First-principles data

Crystal & Space group & Method & Result & experiment \\
\hline
SrF2 & P4/nmm & PBE0 & theoretical least direct gap 9.52 eV; density 4.55 g/cm³; energy above competing phases 97 meV/atom & SrF2 (CaF2 type, Fm-3m): density = 4.18 g/cm³ \\
CaHIS & P6_3mc, hexagonal & HSE06 & theoretical least direct gap 5.10 eV & - \\
C4H2S4 & P1, triclinic & rev-vdW-DF2 & theoretical least direct gap 0.44 eV & - \\
Zr2Br3Cl & Pm & HSE06 & theoretical least direct gap 1.22 eV & - \\
BiI3-type Cl3Fe & - & r²SCAN & theoretical least direct gap 1.43 eV & - \\
LuOCl & P4/nmm & HSE06 & theoretical least direct gap 6.15 eV; density 6.68 g/cm³; energy above competing phases 73 meV/atom & - \\
ZrOSe & P3m1 & HSE06 & theoretical least direct gap 2.19 eV & - \\
Cl6HfK2 & R-3, rhombohedral & r²SCAN & theoretical least direct gap 4.71 eV & - \\